BEEF-vdW predicts that a slab cut parallel to the (100) plane of YTe₂ (thickness: approx. 11 Å) (remark: doubtful) has a mean density of states in a window of roughly ±0.2 eV centred on E_F of 0.402 states/eV per atom.
DFT (PBEsol) gives the (110) surface plane of orthorhombic La₄GeP₂ (space group Cmcm) (8.1 Å slab) a mean density of states in a window of roughly ±0.2 eV centred on E_F of 0.779 states/eV per atom.
MS0 gives the (11-20) surface plane of rhombohedral InHfSe₂ (space group R3m) (7.2 Å slab) a mean density of states in a window of roughly ±0.2 eV centred on E_F of 0.487 states/eV per atom.
WC gives tetragonal In₂Ag₂Ba (space group P4/nmm) a mean density of states in a window of roughly ±0.2 eV centred on E_F of 0.660 states/eV per atom.
HSE06 hybrid DFT gives a (101) film of Ti3RuZn2 (about 9 Å thick ({310} on the underlying cubic axes), with Zr for the outermost Ti) a mean density of states in a window of roughly ±0.2 eV centred on E_F of 0.329 states/eV per atom and an electron spin polarization in an energy window around E_F of -42.85 %.
r2SCAN meta-GGA predicts that the (110) surface plane of monoclinic AlTi₄Sb (space group C2/m) (6.8 Å slab) has a mean density of states in a window of roughly ±0.2 eV centred on E_F of 1.031 states/eV per atom.
DFT (PBEsol) predicts that the (001) surface plane of tetragonal Ni₄SrP₂ (space group P4₂/mnm) (8.7 Å slab) has a mean density of states in a window of roughly ±0.2 eV centred on E_F of 0.890 states/eV per atom.
BEEF-vdW gives rhombohedral ScYLa₂ (space group R3m) a mean density of states in a window of roughly ±0.2 eV centred on E_F of 1.603 states/eV per atom and an average Fermi velocity of 2.054 10⁵ m/s.